We ran DFT (r2SCAN) on one added atom of osmium in VN [P-6m2] (kick-out configuration on an V site) and found that its QTAIM atomic charge q(Os) is 0.65 e, its Os site moment, m(Os) is 0 μ_B, its defect relaxation volume is 23.1 Å3, its shortest osmium-nitrogen distance is 1.96 Å and its shortest osmium-vanadium distance is 2.18 Å.